DFT results

A surface Co atom (bonded to 9 Co, and to N of the adsorbate; 0.2 Å above the adsorbate-free surface's top heavy atom) beside intact adsorbed NF3 on clean Co(0001) surface (surface concentration Γ = 1.19 nm⁻²) was studied in PBEsol ΔSCF on r2SCAN+rVV10 geometries (remark: its lab check passed, but had no case like this; its calibration, in a metal, may not carry over; at best metastable, as a reacted form is lower; about the mean of a spin-split line), where its Co 2p3/2 core-level binding energy relative to EF (calibrated against one experimental peak) equals 778.25 eV.